SrCa3Cu4N4 (strontium calcium copper nitride) (space group P-4m2, no. 115), gap: HSE06, wavelength: 589, thickness: 500
functional: r2SCAN with independent particles and HSE06's gap, where absorption reaches 1 per μm
remark: by direct transitions alone, 0.09 eV above the indirect gap
optical absorption edge taken at α = 1 μm⁻¹: 1.26 eV

ilmenite cadmium metastannate (space group R-3, no. 148), gap: HSE06, wavelength: 589, thickness: 500
functional: r2SCAN with independent particles and HSE06's gap, where absorption reaches 1 per μm
remark: by direct transitions alone, 0.47 eV above the indirect gap
optical absorption edge taken at α = 1 μm⁻¹: 3.31 eV

Li2V7Si4S16 (space group P1, no. 1), gap: HSE06, wavelength: 589, thickness: 500
functional: r2SCAN+rVV10 with independent particles and HSE06's gap, where absorption reaches 1 per μm
remark: by direct transitions alone, 0.33 eV above the indirect gap
optical absorption edge taken at α = 1 μm⁻¹: 2.90 eV

Sr7GdMn8Se8O48 (space group P1), gap: own, wavelength: 589, thickness: 500
functional: r2SCAN+U with independent particles and r2SCAN+U's gap, where absorption reaches 1 per μm
remark: 1.81 eV above the gap
optical absorption edge taken at α = 1 μm⁻¹: 2.84 eV

Ga15PbSnSb15 (gallium lead tin antimonide) (space group Cm, no. 8), gap: own, wavelength: 589, thickness: 500
functional: r2SCAN with independent particles and HSEsol's gap, where absorption reaches 1 per μm
remark: by direct transitions alone, 0.22 eV above the indirect gap
optical absorption edge taken at α = 1 μm⁻¹: 0.54 eV

RbMgBO3 (space group P213), gap: HSE06, wavelength: 589, thickness: 500
functional: r2SCAN with independent particles and HSE06's gap, where absorption reaches 1 per μm
remark: by direct transitions alone, 0.75 eV above the indirect gap
optical absorption edge taken at α = 1 μm⁻¹: 6.96 eV

K4TiSiAs4 (space group I222, no. 23), gap: HSE06, wavelength: 589, thickness: 500
functional: r2SCAN with independent particles and HSE06's gap, where absorption reaches 1 per μm
remark: 0.41 eV above the gap
optical absorption edge taken at α = 1 μm⁻¹: 1.86 eV

K2NiF4-type distrontium titanate, gap: HSE06, wavelength: 589, thickness: 500
functional: r2SCAN with independent particles and HSE06's gap, where absorption reaches 1 per μm
remark: by direct transitions alone, 0.32 eV above the indirect gap
optical absorption edge taken at α = 1 μm⁻¹: 3.84 eV

Mg7Be8InS16 (space group P1), gap: own, wavelength: 589, thickness: 500
functional: r2SCAN with independent particles and r2SCANh's gap, where absorption reaches 1 per μm
remark: by direct transitions alone, 0.29 eV above the indirect gap
optical absorption edge taken at α = 1 μm⁻¹: 1.77 eV

cadmium metaarsenate (CdAs2O6) (space group P-31m, no. 162), gap: G0W0, wavelength: 589, thickness: 500
functional: r2SCAN+rVV10 with independent particles and G0W0's gap, where absorption reaches 1 per μm
remark: by direct transitions alone, 0.50 eV above the indirect gap
optical absorption edge taken at α = 1 μm⁻¹: 5.42 eV

Mg5Cd24SnSe30 (magnesium cadmium tin selenide) (space group C2, no. 5), gap: own, wavelength: 589, thickness: 500
functional: r2SCAN with independent particles and HSEsol's gap, where absorption reaches 1 per μm
remark: by direct transitions alone, 0.29 eV above the indirect gap
optical absorption edge taken at α = 1 μm⁻¹: 1.20 eV

NaLiCa2Mn2V4(PO4)6 (space group P1, no. 1), gap: HSE06, wavelength: 589, thickness: 500
functional: r2SCAN+U with independent particles and HSE06's gap, where absorption reaches 1 per μm
remark: 0.45 eV above the gap
optical absorption edge taken at α = 1 μm⁻¹: 3.65 eV

orthorhombic YF3 (space group Pnma), gap: HSE06, wavelength: 589, thickness: 500
functional: r2SCAN with independent particles and HSE06's gap, where absorption reaches 1 per μm
optical absorption edge taken at α = 1 μm⁻¹: 10.39 eV

Ni19FeO20 (nickel iron oxide) (space group C2/c, no. 15), gap: HSE06, wavelength: 589, thickness: 500
functional: r2SCAN+U with independent particles and HSE06's gap, where absorption reaches 1 per μm
remark: 1.46 eV above the gap
optical absorption edge taken at α = 1 μm⁻¹: 4.23 eV

W24N47Cl (space group P1, no. 1), gap: own, wavelength: 1000, thickness: 500
functional: r2SCAN with independent particles and r2SCANh's gap, where absorption reaches 1 per μm
remark: by direct transitions alone, 0.39 eV above the indirect gap
optical absorption edge taken at α = 1 μm⁻¹: 1.41 eV

SrZnO2 (space group Pnma), gap: HSE06, wavelength: 589, thickness: 500
functional: r2SCAN with independent particles and HSE06's gap, where absorption reaches 1 per μm
optical absorption edge taken at α = 1 μm⁻¹: 3.89 eV

Zn2Pd2W3MoS16 (space group Cmm2, no. 35), gap: G0W0, wavelength: 589, thickness: 500
functional: r2SCAN+rVV10 with independent particles and G0W0's gap, where absorption reaches 1 per μm
remark: by direct transitions alone, 0.53 eV above the indirect gap
optical absorption edge taken at α = 1 μm⁻¹: 2.78 eV

RbSbS3 (space group P21), gap: HSE06, wavelength: 589, thickness: 500
functional: r2SCAN+rVV10 with independent particles and HSE06's gap, where absorption reaches 1 per μm
remark: by direct transitions alone, 0.19 eV above the indirect gap
optical absorption edge taken at α = 1 μm⁻¹: 2.68 eV

CaFe4(AsO4)2(SO4)4 (space group P-1, no. 2), gap: HSE06, wavelength: 589, thickness: 500
functional: r2SCAN+rVV10 with independent particles and HSE06's gap, where absorption reaches 1 per μm
remark: by direct transitions alone, 0.04 eV above the indirect gap
optical absorption edge taken at α = 1 μm⁻¹: 3.81 eV

TlGa9(OH)10F20 (space group P-1, no. 2), gap: G0W0, wavelength: 589, thickness: 500
functional: r2SCAN with independent particles and G0W0's gap, where absorption reaches 1 per μm
remark: by direct transitions alone, 0.13 eV above the indirect gap
optical absorption edge taken at α = 1 μm⁻¹: 6.77 eV

Al2Si2B2O5N2(PO4)(OH) (space group P1, no. 1), gap: HSE06, wavelength: 589, thickness: 500
functional: r2SCAN with independent particles and HSE06's gap, where absorption reaches 1 per μm
remark: by direct transitions alone, 1.15 eV above the indirect gap
optical absorption edge taken at α = 1 μm⁻¹: 6.00 eV

Y23AgAl8O48 (space group P1), gap: HSE06, wavelength: 589, thickness: 500
functional: r2SCAN with independent particles and HSE06's gap, where absorption reaches 1 per μm
remark: by direct transitions alone, 0.03 eV above the indirect gap
optical absorption edge taken at α = 1 μm⁻¹: 2.17 eV

Mg3Al2Si3O12 (space group Ia-3d), gap: HSE06, wavelength: 589, thickness: 500
functional: r2SCAN with independent particles and HSE06's gap, where absorption reaches 1 per μm
remark: 0.65 eV above the gap
optical absorption edge taken at α = 1 μm⁻¹: 7.71 eV

LiSrCaMg2ScN4 (space group P21/m), gap: HSE06, wavelength: 589, thickness: 500
functional: r2SCAN with independent particles and HSE06's gap, where absorption reaches 1 per μm
remark: by direct transitions alone, 0.29 eV above the indirect gap
optical absorption edge taken at α = 1 μm⁻¹: 3.68 eV